Computed values

Within MACE-MPA-0 (machine-learned potential), Ge2HfSnO6 (space group P4/m) is found to have a formation energy of -1.87 eV/atom. A sheet of Bi2Te2Se (-0.8% biaxial strain in its plane) was studied in PET-MAD-S 1.6 (machine-learned potential) (remark: without LO-TO splitting), where its highest optical phonon frequency at Γ equals 173 1/cm.